Computed values

DFT (r2SCAN) run on VTaN₂ [Cm], carbon-for-nitrogen substitution (site 2 of 6), C doping level: 8.33% finished: length of lattice vector a = 10.16 angstrom, b lattice parameter = 5.626 angstrom, cell length c = 5.077 angstrom, ⟨d⟩ from the doped site to its 5 NNs = 2.083 angstrom, relative change in volume per atom = 0.350 %
DFT (PBE) run on MnTe₂, (001) surface slab, thickness t ≈ 8 Å finished: density of states within about 0.2 eV of the Fermi energy = 0.420 states/eV per atom, spin polarisation of the electronic states near the Fermi level = 60.57 %, largest on-site spin moment = 3.297 μB
vdW-DF-C09 run on ZrHfN₂ [P6̄m2], carbon-for-nitrogen substitution, C doping level: 5.56% finished: density of states within about 0.4 eV of the Fermi energy = 0.255 states/eV per atom
DFT (PBE) run on WNbS₂Se₂ [P6̄m2], neutral niobium vacancy defect, 24-atom supercell (remark: doubtful) finished: density of states within about 0.4 eV of the Fermi energy = 0.230 states/eV per atom
SCAN run on rock-salt SnSe [Fm3̄m], (110) slab, d_slab = 8.4 Å finished: E_surf = 0.18 J m-2
DFT (PBE) run on SiC [P6₃/mmc], neutral interstitial hydrogen atom, 48-atom supercell (remark: doubtful) finished: density of states within about 0.4 eV of the Fermi energy = 0.043 states/eV per atom
rev-vdW-DF2 run on Sn₂TiSe₆ [R3̄], two-dimensional (2D) nanosheet, N = 2 layers (remark: doubtful: the cells may differ in a second way, such as a distortion that only some of them made, so their differences needn't come from the stated change) finished: density of states within about 0.2 eV of the Fermi energy = 0.292 states/eV per atom
DFT (PBE) run on HfZr3O8 [I-42m] finished: calculated largest spacing between adjacent energy levels near the Fermi level = 4.134 eV, calculated gap between the highest occupied and lowest unoccupied levels = 4.134 eV
DFT (r2SCAN) run on HfTiS4 [P2/m] finished: hole conductivity effective mass (directional harmonic mean) = 0.637 m_e
PET-MAD-S 1.6 (machine-learned potential) run on YMg₄Ba [P6̄m2] finished: atomic volume = 30.0 Å^3/atom
DFT (PBE) run on 4H-Ge [P6₃/mmc], substitutional phosphorus dopant (site 1 of 2), P doping level: 3.12% finished: calculated gap between the highest occupied and lowest unoccupied levels = 0.000 eV
PBEsol+D3 run on Al₄TeSe₂S [P3m1], arsenic-for-selenium substitution (site 2 of 2), substitution level 1/8 (remark: doubtful: it includes the strain energy of another functional's geometry) finished: substitution energy E_sub = 1.76 eV
DFT (LDA) run on CdAs [Pbca], (001) slab, d_slab = 8.2 Å finished: ionization potential (IP) = 4.74 eV
BKS (force field) run on α-cristobalite SiO₂ [P4₃2₁2], (100) slab, d_slab = 12.6 Å finished: E_surf = 2.85 J m-2; vs expt.: SiO2 (amorphous): mean surface energy = 0.26 J/m² (296 K, total surface energy, anhydrous, heat of solution)
DFT (PBE) run on AlGaN₂ [R3̄m], carbon-for-nitrogen substitution, C doping level: 12.5% (remark: doubtful) finished: total magnetization of the cell = 0.261 μB, largest on-site spin moment = 0.062 μB
PET-OMat-S (machine-learned potential) run on Ca₂K₃SbO₆ [Fddd], neutral antisite antimony on the calcium sublattice, relative to the pure elements, supercell of 24 atoms finished: ΔE_f = 5.25 eV
r2SCAN+rVV10 run on NbAlO₄ [Pbcn] finished: calculated band gap = 3.21 eV
DFT (PBEsol) run on NiCoRu₂ [Pmmm], iron-for-ruthenium substitution, Fe doping level: 12.5% finished: length of lattice vector a = 2.554 angstrom, b lattice parameter = 3.601 angstrom, cell length c = 5.102 angstrom, ⟨d⟩ from the doped site to its 12 NNs = 2.541 angstrom, relative change in volume per atom = -1.200 %
DFT (PBEsol) run on Sn₂SSe₃, two-dimensional (2D) nanosheet finished: calculated band gap = 0.76 eV
DFT (PBE) run on Cr₃P [I4̄], cobalt-for-chromium substitution (next to 12 Cr and 2 P), Co doping level: 8.33% finished: density of states within about 0.4 eV of the Fermi energy = 1.020 states/eV per atom
DFT (PBEsol) run on Ge2SbAuTe5 [P3m1], (11-20) surface, 4.3 Å film finished: EA = 4.06 eV
DFT (PBEsol) run on MgZnO2 [P4/mmm] finished: Debye characteristic temperature from elastic data = 695.6 K
WC run on N-melilite (Y₂Si₃N₄O₃), (100) slab, d_slab = 3.8 Å finished: E_surf = 1.95 J m-2
SCAN run on SnMg₄SiO₈ [P2/m], neutral magnesium vacancy defect (5-fold site), 28-atom supercell finished: total magnetization of the cell = 2 μB, largest on-site spin moment = 0.461 μB